Formula, Symmetry, System, Theory, Remark, Result
trigonal MgScGa, #157, "point defect Si_Ga (next to 6 Mg and 3 Sc), 1 of 9 replaced", HSE06, -, energy of substitution 0.2 eV
tetragonal Mn2AgSnSe4, #121, "point defect V_Sn^{0}, 32 atoms/cell", PBEsol+DMFT, -, largest local d moment surviving at long times in the paramagnet 4.392 μB; largest instantaneous d-shell moment m_inst 4.445 μB
orthorhombic La5Co2Te, #69, "point defect I_Te, 1 of 4 replaced", PBEsol, "doubtful: the cells may differ in a second way, such as a distortion that only some of them made, so their differences needn't come from the stated change", "unit cell dimension a 11.15 angstrom; b 11.10 angstrom; c-axis lattice parameter 13.65 angstrom; ⟨dNN⟩ (dopant site, 10-fold coordination) 3.445 angstrom; lattice volume change on a per-atom basis 0.712 %"
trigonal Ba2SrPb2Nb4O15, #156, -, mBEEF, doubtful: it includes the strain energy of another functional's geometry, ΔE_mix vs. P3m1 Ba3Pb2Nb4O15 and P3m1 Sr3Pb2Nb4O15 -2.013 meV/atom
tetragonal Ti3FeIr2(101) slab, #123, slab thickness = 5.6 Å, r2SCAN+rVV10, -, work function φ 3.9 eV
tetragonal V2WSi2, #127, -, PET-OMAD-S (machine-learned potential), -, Voigt–Reuss–Hill shear modulus 107.2 GPa; E_Hill 274.6 GPa; elastic modulus C11 356.5 GPa; elastic modulus C12 191.7 GPa; elastic modulus C13 134.6 GPa; elastic modulus C33 280.3 GPa
monoclinic CsRb3Ag2PAs, #6, -, r2SCAN, -, E_form -0.4 eV atom⁻¹
orthorhombic CoNiAs, #62, -, r2SCAN, -, V/N 12 Å^3/atom
Ca2AlGeAs, P-1, "neutral As vacancy, 30-atom cell", r2SCAN, -, largest displacement magnitude among host-lattice atoms 0.361 angstrom
rocksalt lead monotelluride, #225, "point defect Ti_Pb, 1 of 16 replaced", r2SCAN, "doubtful: the run may have ended in a false, metastable or unconverged electronic or spin state", energy of substitution 0.6 eV
monoclinic Sr2VN3, #15, "point defect Ta_V, 1 of 4 replaced", r2SCAN+D3(BJ)-ATM, doubtful: it includes the strain energy of another functional's geometry, energy of substitution 0.2 eV
SrIrCoO6, P312, "(11-20) surface, 5.1 Å film", LDA, -, electron affinity χ 5.7 eV
cubic Rb2NaCrF6, #225, "point defect Cs_Rb, 1 of 6 replaced", r2SCAN+rVV10, -, total spin moment per cell 9 μB; max. atomic spin moment ms 2.549 μB
GaAl5Sb6, R3, "neutral Al vacancy (site 1 of 3), 48-atom cell, from the pure elements", r2SCAN+D3(BJ)+SOC, doubtful: it includes the strain energy of another functional's geometry, defect formation energy 3.0 eV
monoclinic ZnHgSe2, #8, -, PBE0, -, V/N 26 Å^3/atom
AgCu9, C2/m, "(010) surface, 3.6 Å film", EAM (force field), -, γ_surf 1.3 J m⁻²
monoclinic K2H2MnOF5, #11, "point defect P_O, 1 of 4 replaced", r2SCAN, not the ground state, total spin moment per cell 17 μB; max. atomic spin moment ms 3.425 μB
SrZrPdTe3, P21/m, "(010) surface, 4.1 Å film", LDA, -, electron affinity χ 4.3 eV
RhCo, I41/amd, "(001) surface, 12.9 Å film", HSE06, -, magnetization M 1.6 μB/atom
Mg8Ag2In, Imm2, "(010) surface, 14.2 Å film", WC, doubtful: it includes the strain energy of another functional's geometry, γ_surf 0.8 J m⁻²
rhombohedral Sc4Cu2ZnAl(11-20) slab, #166, slab thickness = 7.0 Å, HSE06, doubtful: it includes the strain energy of another functional's geometry, γ_surf 1.4 J m⁻²
BaMg6Sn2, P4/mmm, "neutral Ba vacancy, 36-atom cell", PBEsol, doubtful, density of electronic states g(E) within roughly 0.4 eV on either side of the Fermi level 0.382 states/eV per atom
tetragonal In2BSb3(100) slab, #119, slab thickness = 8.5 Å, GAM, -, computed E_gap 0.0 eV
monoclinic TlCl2Br, #8, "ultrathin sheet, 2L", GLLB-SC, -, computed smallest valence-to-conduction band gap at the same k-point 3.542 eV